Simulation summary

We ran r2SCAN on AlGa2PSb2 [I-4m2] and found that its volume per atom is 26 Å³ per atom. We ran r2SCAN on MgSn3 [Pm-3m] and found that its volume per atom is 25 Å³ per atom. We ran HSE06 on Ga2AlP2N [Cm] and found that its calculated lowest direct band-gap energy E_dir is 1.379 eV. When Au2SnBi2 [P21/m] is calculated with PBEsol+D3, the calculated energy gap is 0.0 eV. We ran HISS+SOC on SrLiSb [P-6m2] and found that its Debye temperature (elastic) is 260.6 K. When RbVCl6 [F-43m] is calculated with HSE06, the enthalpy of formation is -1.3 eV/atom. We ran HSE06 on CdGe2Cl6 [C2/m] and found that its calculated energy gap is 4.1 eV. We ran HSE06 on ScPt2Cd [I-4m2] and found that its enthalpy of formation is -1.0 eV/atom. We ran PBEsol on CaTi2Pt2 [I4/mmm] and found that its N(E) within ~0.2 eV of E_F is 0.616 states/eV per atom, its Hill-averaged shear modulus G_H is 42.71 GPa, its Hill Young's modulus E_H is 115.0 GPa, its C11 is 191.7 GPa, its C12 is 82.93 GPa and its C13 is 99.98 GPa. When HfTa2V3C3 [P3m1] is calculated with optPBE-vdW, the N(E) within ~0.2 eV of E_F is 0.607 states/eV per atom. When CrFe2Pd2 [I4/mmm] is calculated with PET-OMat-S (machine-learned potential), the lowest q = 0 optical phonon frequency ν_opt (minus sign if imaginary) is 89.00 cm^-1. When HfPdZnSi2 [I-4m2] is calculated with PET-OMat-S (machine-learned potential) (remark: without LO-TO splitting), the highest Γ-point phonon frequency is 533 cm^-1. We ran PET-OMAD-S (machine-learned potential) on Li5NCl2 [Immm] and found that its volume per atom is 15 Å³ per atom. We ran HSE06 on TiRuAl4 [Cmmm] and found that its volume per atom is 18 Å³ per atom. We ran r²SCAN+rVV10 on Y2Ni6B [Fm-3m] and found that its volume per atom is 13 Å³ per atom. When BaCdGe [P63/mmc] is calculated with OFR2 (remark: doubtful: it includes the strain energy of another functional's geometry), the enthalpy of formation is -0.5 eV/atom. When ordered Hg0.5Zn0.5Te [R3m] is calculated with r2SCAN, the calculated lowest direct band-gap energy E_dir is 0.365 eV. When YScZn6 [P4/mmm] is calculated with r2SCAN, the N(E) within ~0.2 eV of E_F is 0.293 states/eV per atom. When CdZn6S7 [R3m] is calculated with PBE0, the calculated energy gap is 3.4 eV. We ran r2SCAN on BaGd2O3 [C2/m] and found that its transverse acoustic velocity v_T in polycrystalline form is 2.865 km/s and its Debye temperature (elastic) is 372.2 K. We ran HSE06 on Ba2SnBi [P4/mmm] and found that its calculated energy gap is 0.0 eV. When Mg2GeO4 [Fd-3m] is calculated with MACE-MPA-0+D3(BJ) (machine-learned potential), the enthalpy of formation is -2.6 eV/atom. We ran BEEF-vdW on xenotime-type lutetium(III) phosphate (4 GPa) and found that its calculated energy gap is 6.2 eV. Experimentally, LuPO4 (I41/amd) at ambient pressure has a band gap of 8.27 eV (approximate). We ran LAK on Y2TiNbGe2 [P-4m2] and found that its net magnetization is 0.0 μB per atom. We ran SevenNet-l3i5 (machine-learned potential) on YMoSn [P4/nmm] (remark: doubtful: it relaxed to a cell whose proportions differ from the given one's by over 8%) and found that its volume per atom is 23 Å³ per atom. We ran PET-OMat-S (machine-learned potential) on Sr2Se3 [I41md] (2 GPa) and found that its lowest q = 0 optical phonon frequency ν_opt (minus sign if imaginary) is 27.80 cm^-1. We ran PBEsol on NaRb2TlF6 [R-3] and found that its electron effective mass m* is 0.72 m₀. We ran PBEsol on TlAlPAs [Cc] and found that its enthalpy of formation is -0.2 eV/atom. We ran r2SCAN on Ca2ScC3 [Immm] and found that its density ρ is 2.652 g/cm³, its average nearest-neighbor distance is 2.049 Å, its unit-cell edge length a is 4.357 Å, its cell parameter along the b axis is 4.719 Å, its unit-cell parameter c is 9.815 Å and its average of the 6 shortest interatomic distances from the C site is 2.414 Å. When Ti2Ir2BiSb [P-4m2] is calculated with HSE06, the density ρ is 11.46 g/cm³, the average nearest-neighbor distance is 2.663 Å, the unit-cell edge length a is 4.362 Å, the unit-cell parameter c is 6.176 Å and the average of the 4 shortest interatomic distances from the Ti site is 2.672 Å. When CsAu2PSe4 [I222] (1.5 GPa) is calculated with r2SCAN, the calculated energy gap is 1.4 eV. When In3GaS4 [R3m] (on the lattice of In3GaSe4) is calculated with r²SCAN+D3(BJ) (remark: without LO-TO splitting), the highest Γ-point phonon frequency is 284 cm^-1.